Computed values

| Compound | Symmetry | Functional | Refractive index na at 589 nm | b-axis refractive index at 589 nm | Refractive index along the c axis at 589 nm |
|---|---|---|---|---|---|
| Ba5Ga4Te4S7 | Imm2 | r2SCAN+rVV10 shifted to the HSE06 gap | 2.87 | 2.62 | 2.49 |
| SiS2 | I212121 | r2SCAN shifted to the HSE06 gap | 2.42 | 2.34 | 2.34 |